First-principles data

Crystal & Symmetry & Case & measured & Theory & Result \\
\hline
CsTi$_2$TaS$_6$ & P6$_3$/mcm & - & - & r2SCAN & D$_{calc}$ 3.76 g/cm³; energy above the lowest-energy combination of other phases 24 meV atom⁻¹; E$_{coh}$ 5.11 eV per atom; total density of states (TDOS) at E$_F$ 0.45 per eV per atom \\
Ti$_5$Ge$_2$Ta$_2$N$_{10}$ & P$\bar{3}$m1 & - & - & r2SCAN & magnetic moment per atom 0.0 μB per atom \\
MgHg3SeS3 & Pmm2 & - & - & a fit to the RPA's screening (on r2SCAN's bands) & range-separation parameter of the model dielectric function 1.18 Å⁻¹ \\
UZr$_3$C$_4$ & I4$_1$32 & - & - & r2SCAN & elastic shear modulus 140 GPa; elastic modulus (E) 348 GPa \\
SrB$_{12}$O$_{19}$ & Pmn2$_1$ & - & - & HSE06 & computed smallest direct band-gap energy E$_g$,dir 9.32 eV \\
La$_3$YMg$_2$Te$_2$Se$_6$ & P2$_1$/c & - & - & r2SCAN & elastic shear modulus 15 GPa; elastic modulus (E) 38 GPa \\
zircon-type NbBO$_4$ & - & - & density = 5.27 g/cm³ (zircon type, X-ray density) & r2SCAN+rVV10 & D$_{calc}$ 5.26 g/cm³; energy above the lowest-energy combination of other phases -73 meV atom⁻¹; E$_{coh}$ 6.94 eV per atom \\
Sc$_4$Zr$_2$Ti$_3$Al$_{19}$ & Pmmm & (117) surface plane & - & r2SCAN & surface energy σ 1.5 J m-2 \\
scheelite SrWO4 & I41/a & - & - & HSE06 & computed bandgap 6.1 eV \\
Au2Ta4N3 & P63/mmc & - & - & PBEsol & V/N 13 Å^3/atom \\
BaPtGa & P-6m2 & - & - & r2SCAN & D$_{calc}$ 8.34 g/cm³; energy above the lowest-energy combination of other phases 90 meV atom⁻¹; E$_{coh}$ 4.35 eV per atom; total density of states (TDOS) at E$_F$ 0.68 per eV per atom \\
Hf$_2$TaW$_3$ & P$\bar{3}$m1 & - & - & r2SCAN & elastic shear modulus 67 GPa; elastic modulus (E) 181 GPa \\